Task: estimate the PBE0-D4//rev-vdW-DF2 result for solid Ce(C5HMe4)3 (C5HMe4 has SMILES Cc1c(C)c(C)[cH-]c1C) (molecular crystal, space group R-3, 2 formula units per primitive cell) (remark: the same calculation in rev-vdW-DF2 missed its lab check on differences between like compounds).
Answer: sublimation energy excluding zero-point and thermal contributions 126.6 kJ mol⁻¹, solid-to-gas enthalpy change at 298 K 122.5 kJ mol⁻¹ and ΔE$_{disp}$ (D4 part of the static sublimation energy) 145.5 kJ mol⁻¹